First-principles data

Within CCSD(T)//PBE0-D3(BJ), the gas-phase reaction MoH(NMe2)3 → Mo(NMe2)2 + HNMe2 (remark: not checked against measurements; the saddle lies below the separated products; a ground state's spin is unsure; the products need a change of spin) is found to have an enthalpy of activation at 298 K (one step) of 161.4 kJ/mol.
Within PW6B95-D3(BJ)//ωB97X-D3(BJ), the gas-phase abstraction Cu(iPr-amd) + OH → Cu(CH3CH(CH2)NC(CH3)NCH(CH3)CH3) + H2O (iPr-amd: N,N'-diisopropylacetamidinate) (remark: the same calculation in ωB97M-V missed its lab check on activation energies) is found to have an enthalpic barrier at 298 K from infinitely separated reactants along the doublet reaction path of -91.2 kJ/mol.
the gas-phase reaction GaMe2Cl + HF → GaMeFCl + CH4 was studied in CCSD(T)//PBE0-D3(BJ) (remark: not checked against measurements; the barrier from the reactants' complex may be much higher), where its one-step barrier height in enthalpy at 298 K with respect to the free reactants equals 44.5 kJ/mol.
the gas-phase ligand-exchange reaction SiF4 + Si2H6 → SiHF3 + SiH3SiH2F was studied in PW6B95-D3(BJ)//ωB97X-D3(BJ) (remark: not checked against measurements), where its singlet TS enthalpy relative to isolated reactants (T = 298 K) equals 159.6 kJ/mol.